Calculated properties

Task: estimate the r²SCAN+rVV10 on rescaled rev-vdW-DF2 geometries result for substitutional Cu at a site 2.2 Å below the Rh(111) surface (remark: the same calculation in rev-vdW-DF2 missed its lab check on pure metals; the slab may have a lower magnetic state).
Answer: formation energy of substitutional Cu on the Rh site (referenced to the elemental solids) 0.24 eV and energy change on moving the impurity to this site from an equivalent site 4.3 Å below the surface -0.28 eV

Task: estimate the RPBE on rescaled rev-vdW-DF2 geometries result for substitutional Br on the Si site 4.5 Å below the Mo/Si-terminated (110) surface of tetragonal MoSi$_{2}$ (remark: the same calculation in rev-vdW-DF2 missed its lab check on pure metals).
Answer: formation energy of substitutional Br on the Si site relative to HBr(g) − 1/2 H$_{2}$(g) and Si(s) 4.67 eV